{"compound": "(100) orthorhombic NbMo surface", "space_group": "Cmmm", "system": "9.6 Å thin film", "method": "GGA-PBEsol", "mean distance to the nearest neighbour [Å]": 2.680, "distance between the film's outermost nuclei [Å]": 7.918, "shortest distance between two atoms [Å]": 2.620}
{"compound": "(001) orthorhombic CaI2 surface", "space_group": "Pnnm", "system": "11.4 Å thin film", "method": "r²SCAN", "mean distance to the nearest neighbour [Å]": 3.067, "distance between the film's outermost nuclei [Å]": 9.507, "shortest distance between two atoms [Å]": 3.013}
{"compound": "(100) tetragonal CsLiTeO4 surface", "space_group": "I-4", "system": "9.1 Å thin film", "method": "GGA-PBE", "mean distance to the nearest neighbour [Å]": 2.020, "distance between the film's outermost nuclei [Å]": 8.603, "shortest distance between two atoms [Å]": 1.827}
{"compound": "(110) B2 CeTe surface", "system": "8.0 Å thin film", "method": "DFT-LDA", "mean distance to the nearest neighbour [Å]": 3.192, "distance between the film's outermost nuclei [Å]": 5.503, "shortest distance between two atoms [Å]": 3.124}
{"compound": "W2MoSi6", "space_group": "C222", "system": "(001) surface, 13.3 Å film", "method": "GGA-PBE", "mean distance to the nearest neighbour [Å]": 2.511, "distance between the film's outermost nuclei [Å]": 11.18, "shortest distance between two atoms [Å]": 2.443}
{"compound": "WMoSi4", "space_group": "Cmmm", "system": "(010) surface, 15.6 Å film", "method": "GGA-PBEsol", "mean distance to the nearest neighbour [Å]": 2.558, "distance between the film's outermost nuclei [Å]": 14.16, "shortest distance between two atoms [Å]": 2.503}
{"compound": "(11-20) rhombohedral In4GaAs5 surface", "space_group": "R3m", "system": "6.4 Å thin film", "method": "GGA-PBEsol", "mean distance to the nearest neighbour [Å]": 2.575, "distance between the film's outermost nuclei [Å]": 4.849, "shortest distance between two atoms [Å]": 2.425}
{"compound": "orthorhombic Ge2SSe", "space_group": "Pmc21", "system": "atomically thin sheet, number of layers: 2", "method": "rev-vdW-DF2", "mean distance to the nearest neighbour [Å]": 2.484, "height between the outermost atoms [Å]": 8.079, "mean spacing of the layers [Å]": 5.404}